Within r2SCAN+rVV10, RuIrTeO6 (P21) is found to have a maximum atomic magnetic moment μ_max of 0.70 Bohr magnetons.
CuSiO3 (Pbcn) was studied in r2SCAN+U (remark: the magnetic order is undecided), where its maximum atomic magnetic moment μ_max equals 0.76 Bohr magnetons, its saturation magnetic polarisation J_s equals 0.00 T and its energy by which FM order is favored over the best competing order equals -1 meV per magnetic atom.
Within r2SCAN, SrCoRh (P4/nmm) is found to have a maximum atomic magnetic moment μ_max of 2.17 Bohr magnetons, a saturation magnetic polarisation J_s of 0.00 T, an abs(P(E_F)) of 0.00 % and an energy by which FM order is favored over the best competing order of -15 meV per magnetic atom.
Within r2SCAN+rVV10, GeIr2O7 (P21/c) is found to have a maximum atomic magnetic moment μ_max of 0.28 Bohr magnetons, a saturation magnetic polarisation J_s of 0.00 T, an abs(P(E_F)) of 0.00 % and an energy by which FM order is favored over the best competing order of -11 meV per magnetic atom.
MnAlN2 (I-42d) was studied in r2SCAN (remark: the magnetic order is undecided), where its maximum atomic magnetic moment μ_max equals 3.08 Bohr magnetons, its saturation magnetic polarisation J_s equals 0.00 T and its abs(P(E_F)) equals 0.00 %.
Within PBEsol, MnMoN (Pmn21) is found to have a maximum atomic magnetic moment μ_max of 2.11 Bohr magnetons, a saturation magnetic polarisation J_s of 0.00 T, an abs(P(E_F)) of 0.00 % and an energy by which FM order is favored over the best competing order of -18 meV per magnetic atom.
Al2V2S5 (R-3m) was studied in r2SCAN+rVV10, where its maximum atomic magnetic moment μ_max equals 2.32 Bohr magnetons, its saturation magnetic polarisation J_s equals 0.00 T and its energy by which FM order is favored over the best competing order equals -135 meV per magnetic atom.
Within r2SCAN+U+rVV10, BiCo2GaO5 (Pca21) is found to have a maximum atomic magnetic moment μ_max of 2.44 Bohr magnetons, a saturation magnetic polarisation J_s of 0.00 T and an energy by which FM order is favored over the best competing order of -57 meV per magnetic atom.
Within r2SCAN+rVV10, Bi4Ni3S9 (C2/m) is found to have a maximum atomic magnetic moment μ_max of 1.37 Bohr magnetons, a saturation magnetic polarisation J_s of 0.00 T and an energy by which FM order is favored over the best competing order of -74 meV per magnetic atom.
LaFe3O6 (Pna21) was studied in r2SCAN+U+rVV10, where its maximum atomic magnetic moment μ_max equals 3.93 Bohr magnetons, its saturation magnetic polarisation J_s equals 0.00 T and its energy by which FM order is favored over the best competing order equals -158.1 meV per magnetic atom.
Hf2Mn2CoGa (C2/m) was studied in r2SCAN, where its maximum atomic magnetic moment μ_max equals 3.03 Bohr magnetons, its saturation magnetic polarisation J_s equals 0.00 T, its abs(P(E_F)) equals 0.00 % and its energy by which FM order is favored over the best competing order equals -9 meV per magnetic atom.
Within r2SCAN, Zr6MnRu3Ga2O2 (Imm2) is found to have a maximum atomic magnetic moment μ_max of 3.47 Bohr magnetons, a saturation magnetic polarisation J_s of 0.00 T, an abs(P(E_F)) of 0.00 % and an energy by which FM order is favored over the best competing order of -31 meV per magnetic atom.
Bi2CuCoO6 (P1) was studied in r2SCAN+U+rVV10, where its maximum atomic magnetic moment μ_max equals 0.99 Bohr magnetons, its saturation magnetic polarisation J_s equals 0.00 T and its energy by which FM order is favored over the best competing order equals -7 meV per magnetic atom.
Within r2SCAN+U, LiMg8Mn2ScV3O15 (Cm) is found to have a maximum atomic magnetic moment μ_max of 4.15 Bohr magnetons, a saturation magnetic polarisation J_s of 0.00 T and an energy by which FM order is favored over the best competing order of -136.2 meV per magnetic atom.
Ba2SrFeN3 (P4/nmm) was studied in r2SCAN, where its maximum atomic magnetic moment μ_max equals 1.76 Bohr magnetons, its saturation magnetic polarisation J_s equals 0.01 T, its abs(P(E_F)) equals 10 % and its energy by which FM order is favored over the best competing order equals -49 meV per magnetic atom.
SrMn2GaGe (I4mm) was studied in r2SCAN, where its maximum atomic magnetic moment μ_max equals 3.90 Bohr magnetons, its saturation magnetic polarisation J_s equals 0.00 T, its abs(P(E_F)) equals 0.00 % and its energy by which FM order is favored over the best competing order equals -148 meV per magnetic atom.
Within r2SCAN+U, CoGa2TiO6 (Ibca) is found to have a maximum atomic magnetic moment μ_max of 2.55 Bohr magnetons, a saturation magnetic polarisation J_s of 0.00 T and an energy by which FM order is favored over the best competing order of -3.4 meV per magnetic atom.
Within r2SCAN, Mn5Al2Si3 (P4/m) is found to have a maximum atomic magnetic moment μ_max of 2.91 Bohr magnetons, a saturation magnetic polarisation J_s of 0.00 T, an abs(P(E_F)) of 0.00 % and an energy by which FM order is favored over the best competing order of -41 meV per magnetic atom.
BaCo4N2 (I41/amd) was studied in r2SCAN (remark: the magnetic order is undecided), where its maximum atomic magnetic moment μ_max equals 1.83 Bohr magnetons, its saturation magnetic polarisation J_s equals 0.88 T, its abs(P(E_F)) equals 67 % and its energy by which FM order is favored over the best competing order equals 2 meV per magnetic atom.
Tc2OBr2Cl4 (C2/m) was studied in r2SCAN+rVV10, where its maximum atomic magnetic moment μ_max equals 1.29 Bohr magnetons, its saturation magnetic polarisation J_s equals 0.00 T and its energy by which FM order is favored over the best competing order equals -174 meV per magnetic atom.
Within r2SCAN, Li5Nb6O18 (P1) (remark: the magnetic order is undecided) is found to have a maximum atomic magnetic moment μ_max of 0.71 Bohr magnetons, a saturation magnetic polarisation J_s of 0.04 T and an energy by which FM order is favored over the best competing order of 0.0 meV per magnetic atom.
Within r2SCAN, Mn2CoZn (P4mm) (remark: the magnetic order is undecided) is found to have a maximum atomic magnetic moment μ_max of 3.75 Bohr magnetons, a saturation magnetic polarisation J_s of 0.23 T, an abs(P(E_F)) of 25 % and an energy by which FM order is favored over the best competing order of -185 meV per magnetic atom.
YMgRu3Zn (R3m) was studied in r2SCAN (remark: the magnetic order is undecided), where its maximum atomic magnetic moment μ_max equals 0.69 Bohr magnetons, its saturation magnetic polarisation J_s equals 0.22 T, its abs(P(E_F)) equals 31 % and its energy by which FM order is favored over the best competing order equals 1 meV per magnetic atom.
ordered GaAs0.8P0.2 (P63/mmc) was studied in r2SCAN+rVV10, where its maximum atomic magnetic moment μ_max equals 0.23 Bohr magnetons, its saturation magnetic polarisation J_s equals 0.00 T, its abs(P(E_F)) equals 0.00 % and its energy by which FM order is favored over the best competing order equals -12 meV per magnetic atom.